Computed values

According to r²SCAN, a Ga atom (with a share of the trapped electrons; neighbours O at 1.82, 1.84 and 1.86 Å; nearest metal Ga at 2.37 Å; 1.73 Å from the defect) at an O vacancy (charge 0; the missing O was bonded to 3 Ga; nearest metals Ga at 1.7 Å, Ga at 1.9 Å, Ga at 2.4 Å, Ga at 2.8 Å and Zn at 3.3 Å) in a-InGaZnO$_{4}$ model prepared by cooling at 3 K/ps (remark: such values missed their lab check; a learned potential made the glass) has a ⁷¹Ga quadrupole coupling constant (C_Q) of 13.1 MHz and an EFG asymmetry parameter η of 0.62.